{"compound": "cubic NiCuIr2Ti12", "space_group": "Fm-3", "method": "MACE-MPA-0 (machine-learned potential)", "bulk modulus [GPa]": 153}
{"compound": "cubic HgMnRb2Cl6 (100) surface", "space_group": "Fm-3m", "system": "film thickness 7.2 Å", "method": "r2SCAN", "remark": "not the ground state; doubtful: the run may have ended in a false, metastable or unconverged electronic or spin state", "ionization energy [eV]": 6.5}
{"compound": "CdHg2S3", "space_group": "Cmc21", "system": "(100) surface, 12.4 Å film", "method": "MS1", "remark": "doubtful: it includes the strain energy of another functional's geometry", "surface energy [J/m2]": 0.1}
{"compound": "hexagonal MoW3S2Se6", "space_group": "P-6m2", "system": "neutral S self-interstitial, calculated in a cell of 36 atoms", "method": "PBEsol", "computed widest gap near the Fermi level [eV]": 0.406, "computed gap between filled and empty levels [eV]": 0.406}
{"compound": "trigonal Cd2MgS2Te (11-20) surface", "space_group": "P3m1", "system": "film thickness 6.4 Å", "method": "PBEsol+D3", "electron affinity [eV]": 3.5}
{"compound": "ilmenite-type ZnSiO3", "space_group": "R-3", "system": "(11-20) surface, 9.5 Å film", "method": "r2SCAN+D3(BJ)-ATM", "electron affinity [eV]": 3.8}
{"compound": "cubic CoMoSi", "space_group": "F-43m", "method": "PET-OMat-S (machine-learned potential)", "volume [Å³/atom]": 14}
{"compound": "V2MoO6", "space_group": "P42/mnm", "method": "r2SCAN", "density of states within about 0.4 eV of the Fermi level [states/eV per atom]": 0.604}
{"compound": "tetragonal Sn7Ir5", "space_group": "I4mm", "system": "Sb substituting for Sn (site 2 of 3), on 1 of 21 sublattice sites", "method": "PBEsol", "density of states within about 0.4 eV of the Fermi level [states/eV per atom]": 0.376}
{"compound": "ThNiAl", "space_group": "P-62m", "system": "(10-10) surface, 18.0 Å film", "method": "r2SCAN", "computed band gap [eV]": 0.0}
{"compound": "rhombohedral Pd4Lu3", "space_group": "R-3", "system": "Au substituting for Pd (site 2 of 3), on 1 of 16 sublattice sites", "method": "HSE06", "substitution energy [eV]": 0.6}
{"compound": "Ba2ZnO3", "space_group": "C2/c", "method": "r2SCAN", "remark": "doubtful", "hole mass (harmonic mean over directions) [m_e]": 2.046}